Simulation summary

With LAK, we obtain for interstitial O in a stack of monoclinic HfO<sub>2</sub>(001) sandwiched between Ti<sub>3</sub>AlC(001) electrodes (in the electrode, 4.1 Å from interface 1, 7.5×10¹³ cm⁻²) (remark: one site in one model) a QTAIM atomic charge of O of -1.62 e. Calculations on the etch step (*Si)SiCl3 → *SiCl + SiCl2(g) (SiCl2 leaving; once the site has reacted with 2 HCl) on Si(100)(2×1)-H, one H atop each dimer atom (simulation cell with a 1.18 nm² cross-section parallel to the surface) with ωB97M-V//r²SCAN+rVV10 with a CCSD(T) cluster correction (remark: r2SCAN+rVV10 missed its lab check on barriers) yield an E<sub>a</sub> of 1.80 eV, a reverse activation barrier relative to the adsorbed products of 0.28 eV and an E<sub>a</sub>,overall (largest rise from any state to a later one, incl. desorption) of 1.89 eV. With scalar-relativistic r²SCAN, we obtain for the scandium–silver neutral-atom pair in isolation (stationary Ag atom bombarded by Sc at the stated lab energy, classical treatment, repulsive wall only, lowest state found) (remark: not checked against measurements) a S<sub>n</sub> at 142 eV of 237 eV Å², a S<sub>n</sub> at 425 eV of 439 eV Å², a S<sub>n</sub> at 1417 eV of 806 eV Å² and a S<sub>n</sub> at 4250 eV of 1230 eV Å². Calculations on intact adsorbed TiF4 on hydroxylated α-Al<sub>2</sub>O<sub>3</sub> (0001) facet with bridge-bonded OH at a surface concentration of 15.3/nm² (adsorbed at an areal density of 0.73/nm²) with r²SCAN on r²SCAN+rVV10 geometries yield an adsorbate-induced vacuum level shift relative to the adsorbate-free surface of 1.15 eV. With r²SCAN, we obtain for an O atom (bonded to 1 In, 1 Ga and 1 Zn; 3.21 Å from the defect) at an O vacancy (charge 0; the missing O was bonded to 1 In, 1 Ga and 1 Zn; nearest metals Zn at 2.2 Å, In at 2.2 Å, Ga at 2.6 Å, Zn at 3.2 Å and Zn at 3.3 Å) in a-InGaZnO<sub>4</sub> at a low density of 5.53 g/cm³ (remark: not checked against measurements; a learned potential made the glass; it may ionize in a larger cell; with the core hole its sign may differ) an initial-state ΔBE(O 1s) vs. the O mean in the defect-free film of 0.05 eV and an initial-state ΔBE(O 1s) vs. the same atom without the defect of 0.13 eV. With ωB97M-V with measured sublimation enthalpies, we obtain for rhodium deposition via Rh(CH<sub>2</sub>CHCH<sub>2</sub>)<sub>3</sub>(g) + 9 O<sub>2</sub>(g) → Rh(s) + 9 CO<sub>2</sub>(g) + 15/2 H<sub>2</sub>(g) (remark: this method missed its lab check) an enthalpy change of the reaction at 298 K of -38.68 eV. With transition-state theory on r²SCAN+rVV10, we obtain for Hf(NO3)4 adsorbed on a full inhibitor layer of (dimethylamino)trimethylsilane (bound by SiMe3(NMe2) + H* → SiC3H9* + C2H7N; 2.8 per nm²) on non-crystalline SiO<sub>2</sub> with 4.1 surface OH groups per square nanometer (cell footprint 1.45 nm², gas pressure set to 10 Pa) (remark: not checked against measurements; one patch of a glass that a learned potential made; the slab has a lower form; with estimated vibrations) a log10 of the equilibrium fractional coverage by the intact molecule at 250 °C, ignoring reactions of -7.7. Calculations on the vapor-phase elimination of atomic H from MoHF<sub>3</sub> to give MoF<sub>3</sub> with PBE0-D3(BJ)//ωB97X-D3(BJ) (remark: not checked against measurements) yield a D_0 of 2.36 eV. With scalar-relativistic Hartree-Fock, we obtain for the gold–bismuth neutral-atom pair in isolation (head-on impact, CM-frame energies, lowest electronic state obtained) (remark: not checked against measurements) a distance of closest approach at 300 eV of 1.075 Å, a distance of closest approach at 1000 eV of 0.814 Å and a distance of closest approach at 3000 eV of 0.608 Å. With rev-vdW-DF2, we obtain for SiH<sub>2</sub>(CH<sub>3</sub>)<sub>2</sub>(a) → SiH(CH<sub>3</sub>)<sub>2</sub>(a) + H(a) on the Cu(111) facet (remark: this method missed its lab check) an E<sub>a</sub> from the adsorbed reactant of 0.07 eV and a transition-state level on the energy profile, with the gas-phase reactant as zero of -0.41 eV. With transition-state theory with Eckart tunneling on ωB97M-V//ωB97X-D3(BJ), we obtain for the silyl-transfer reaction SiHCl<sub>3</sub> + Si<sub>2</sub>H<sub>6</sub> → SiH<sub>3</sub>SiCl<sub>3</sub> + SiH<sub>4</sub> in the gas phase (remark: not checked against measurements) a log10 rate constant (cm3 molecule-1 s-1, 100 °C, high-P limit) of -51.5, a log10 rate constant (cm3 molecule-1 s-1, 200 °C, high-P limit) of -43.7, a log10 rate constant (cm3 molecule-1 s-1, 300 °C, high-P limit) of -38.6 and a log10 rate constant (cm3 molecule-1 s-1, 400 °C, high-P limit) of -35.0. With rev-vdW-DF2, we obtain for Si-terminated CoSi<sub>2</sub>(111) with an adlayer of Co atoms (1.12 nm² of surface per periodic cell) (remark: not checked against measurements; the surface itself rearranges) a ΔE<sub>f</sub> per adsorbate at 23.3 nm^-2 vs. Co(s), mean of 0.27 eV. Calculations on a free-standing (001) film of 6 cation layers cut from polar orthorhombic (Pca21) HfO2 (polar axis c, with 1 × (F⁻ added on the positive face and H⁺ added on the negative face) per 26 Å² cell) with r²SCAN+rVV10 (remark: not checked against measurements) yield a cation sublattice layer spacing L1–L2 (L1 at the positive face of the polarization P) of 2.379 Å, a cation sublattice layer spacing L2–L3 (L1 at the positive face of the polarization P) of 2.499 Å, a cation sublattice layer spacing L3–L4 (L1 at the positive face of the polarization P) of 2.503 Å, a cation sublattice layer spacing L4–L5 (L1 at the positive face of the polarization P) of 2.528 Å and a cation sublattice layer spacing L5–L6 (L1 at the positive face of the polarization P) of 2.486 Å. Calculations on TiPt<sub>8</sub> in I4/mmm with PBEsol + Boltzmann transport (remark: the same calculation in r2SCAN missed its lab check) yield an a-axis phonon-limited resistivity at 373 K of 14.2 μΩ cm, a ρ<sub>ph</sub> along the c axis at 373 K of 12.6 μΩ cm and an average electrical resistivity over crystal directions at 373 K, phonon scattering only of 13.6 μΩ cm. Calculations on Pca2₁ HfO<sub>2</sub> with 3.12% Sr on cation sites, compensated by vacancies on 1.56% of O sites ((111) layer under equibiaxial strain of +2%, one Hf<sub>31</sub>SrO<sub>63</sub> special quasi-random cell, domain-wall-free switching with interchange of spacer and polar sublayers) with r²SCAN+rVV10 (remark: another path to the same state is lower) yield a cell volume per cation at the saddle point of 35.54 Å3 and a computed bandgap energy (at the transition state) of 4.3 eV. With r²SCAN + Boltzmann transport with a constant relaxation time, we obtain for Ni3ZnB2 in C2/m (r2SCAN structure, axes b < c < a) (remark: this method missed its lab check on Hall coefficients for a constant mean free path) a 295 K ordinary Hall coeff. (low field, avg. over directions, − for electrons, + for holes) of 0.897 ×10⁻¹⁰ m³/C.